Simulation summary

According to DFT (PBE), Rh2EuB2 (space group I4/mmm) has a maximum local moment m_max of 6.70 μ_B, a magnetisation μ0M of 1.05 T, a modulus of the electron spin polarization P(EF) of 48 % and an energetic preference for ferromagnetism over the lowest-lying alternative ordering of 2 meV per magnetic atom.